Computed values

compound  case  method  remark  log10 of the net turnover frequency in s⁻¹ at 150 °C, neglecting competing reactions  log10 of the net turnover frequency in s⁻¹ at 250 °C, neglecting competing reactions  log10 of the net turnover frequency in s⁻¹ at 350 °C, neglecting competing reactions  log10 of the net turnover frequency in s⁻¹ at 450 °C, neglecting competing reactions
amorphous HfO₂ with 6.7 OH/nm²  reaction C4H11O3Si* + H2O → Si(nBu)(OH)3 + OH* at a full inhibitor layer of butyltrihydroxysilane (bound by Si(nBu)(OH)3 + OH* → SiC4H11O3* + H2O; 4.2 per nm²), cell footprint 1.19 nm², gas pressure set to 10 Pa  transition-state theory on rev-vdW-DF2//r2SCAN+rVV10  r2SCAN+rVV10 missed its lab check on layers' densities and losses; a higher saddle may lie on the way; a lower path may exist; one patch of a glass that a learned potential made; the loss may only thin the layer; the reference surface relaxed to a lower form  -3.1  -1.7  -1.3  -1.0